Calculated properties

Task: estimate the rev-vdW-DF2 result for the CH$_{3}$C/Ir(100) adsorption system.
Answer: shortest adsorbate-to-substrate C–Ir bond distance 2.17 Å, intra-adsorbate C–C bond length 1.51 Å and length of the C–H bond in the adsorbed state 1.10 Å